Simulation summary

With LDA, we obtain for ordered PbS0.5Se0.5 (space group P-4m2, no. 115) (remark: doubtful: the gap is so narrow that the bands may be inverted) a mean electron effective mass of 0.43 electron masses.
With PBE, we obtain for GeSi6C7 (space group R3m, no. 160) (at the lattice parameters of SnSi6C7) a mean electron effective mass of 0.43 electron masses.
Calculations on MgZn3O4 (space group Amm2) with PBE yield a mean electron effective mass of 0.22 electron masses.
Calculations on W3MoSe6Te2 (space group Pmm2, no. 25) with LDA (remark: doubtful: the k-points may have missed a band edge, or a crossing of bands) yield a mean electron effective mass of 0.62 electron masses.
Calculations on Al4B4N7P (space group Pmm2, no. 25) with rev-vdW-DF2 yield a mean electron effective mass of 0.63 electron masses.
With PBE+D3(BJ), we obtain for ordered W0.2Mo0.8S2 (space group Cm, no. 8) (biaxially strained by +2% in the (100) plane) (remark: doubtful) a mean electron effective mass of 0.68 electron masses.
Calculations on CdZnSSe (space group Pmm2, no. 25) (external pressure of 0.5 GPa) with PBEsol yield a mean electron effective mass of 0.10 electron masses.
With rev-vdW-DF2, we obtain for ZrSn2S3Se3 (space group P3m1, no. 156) a mean electron effective mass of 0.48 electron masses.
With LDA, we obtain for molybdic anhydride (MoO3) (space group Pna21, no. 33) ([001], [010] shear strain component = +2.25%) a mean electron effective mass of 0.47 electron masses.
With r2SCAN, we obtain for InBAlN3 (space group P3m1) a mean electron effective mass of 0.31 electron masses.
With PBEsol, we obtain for Pb2TiZrO6 (space group P4/mmm) a mean electron effective mass of 0.27 electron masses.
With PBE+U, we obtain for LiNbO3-type magnesium titanium trioxide (space group R3c, no. 161) a mean electron effective mass of 1.76 electron masses.
Calculations on Sr2MgWO6 (space group I4/m) (-0.8% uniaxial strain along [001]) with PBEsol yield a mean electron effective mass of 1.14 electron masses.
With PBEsol, we obtain for K5NaSe3 (space group P-62m) a mean electron effective mass of 0.25 electron masses.
With r2SCAN, we obtain for ZrSi7C8 (space group Pm) a mean electron effective mass of 0.46 electron masses.
Calculations on Ag3ScF2Cl4 (space group I4/mmm) with r2SCAN yield a mean electron effective mass of 0.59 electron masses.